DFT results

Q: What does DFT (LDA) give for ZrB₂C (#166)?
A: The DOS near EF (about ±0.4 eV) is 0.293 states/eV per atom, the Hill shear modulus is 126.0 GPa, the VRH-averaged elastic modulus E is 319.0 GPa, the c11 is 544.1 GPa, the c12 is 148.8 GPa and the c13 is 78.78 GPa.

Task: estimate the rev-vdW-DF2 result for the rhenium niobium tungsten selenide ReNb₂WSe₈ (#187).
Answer: DOS near EF (about ±0.4 eV) 0.570 states/eV per atom

Q: What does hybrid DFT (HSE06) give for Fe₄CoNi₁₅ intermetallic (#123) (-3% [110] uniaxial strain, lateral dimensions fixed)?
A: The DOS near EF (about ±0.4 eV) is 0.254 states/eV per atom, the spin polarization around the Fermi energy is -25.16 % and the maximum atom-resolved spin moment is 3.476 Bohr magnetons.

Task: estimate the WC result for HfV₈Mo₂W intermetallic (#156).
Answer: DOS near EF (about ±0.4 eV) 0.809 states/eV per atom